According to PBE, monoclinic MoTiAgAl6 (space group P2) (at 7.5 GPa) has a volume of 15.3 Å³ per atom. At the Stillinger-Weber (force field) level, tetragonal Zn2SSe (space group P-4m2) shows a volume of 21.5 Å³ per atom. According to PET-OMAD-S (machine-learned potential), cubic lanthanum dialuminide (space group Fd-3m) (on the lattice of CaAl2) has an aggregate compressional wave velocity V_P of 4.691 km/s, a polycrystalline transverse sound velocity of 2.478 km/s and a θ_D^el of 299.4 K. As measured, unstrained LaAl2 (Fd-3m) has a Debye temperature of 331 K (calorimetric). According to r2SCAN, Th2BiN2 (space group I4/mmm) (at 2 GPa) has a D(E) averaged from about 0.2 eV below to about 0.2 eV above E_F of 0.165 states/eV per atom.